reaction MoCl4(g) + N2H4(g) → Mo(s) + N2(g) + 4 HCl(g)
functional: r²SCAN+rVV10//rev-vdW-DF2
remark: this method missed its lab check, putting depositions too far uphill
reaction energy without zero-point or thermal corrections: 0.77 eV
ΔG at 200 °C with each gas at 1 bar: -1.47 eV
ΔG at 300 °C with each gas at 1 bar: -1.84 eV
ΔG at 400 °C with each gas at 1 bar: -2.22 eV

Ru(CH2CHCHCH2)(CO)3/N2O process for Ru, Ru(CH2CHCHCH2)(CO)3(g) + 11 N2O(g) → Ru(s) + 7 CO2(g) + 3 H2(g) + 11 N2(g)
functional: rev-vdW-DF2
remark: this method missed its lab check, putting depositions too far uphill
reaction energy without zero-point or thermal corrections: -26.09 eV
ΔG at 200 °C with each gas at 1 bar: -32.82 eV
ΔG at 300 °C with each gas at 1 bar: -34.02 eV
ΔG at 400 °C with each gas at 1 bar: -35.24 eV

the reaction Rh(hfac)(CO)2(g) + CH3CH(CH3)OH(g) → Rh(s) + 1/2 Hhfac(g) + CH3C(CH3)O(g) + CHF3(g) + 1/4 C2H4(g) + 3 CO(g), Hhfac: hexafluoroacetylacetone (enol), hfac: hexafluoroacetylacetonate
functional: optB88-vdW//rev-vdW-DF2
remark: this method missed its lab check, putting depositions too far uphill
reaction energy without zero-point or thermal corrections: 2.34 eV
ΔG at 200 °C with each gas at 1 bar: -0.83 eV
ΔG at 300 °C with each gas at 1 bar: -1.43 eV
ΔG at 400 °C with each gas at 1 bar: -2.02 eV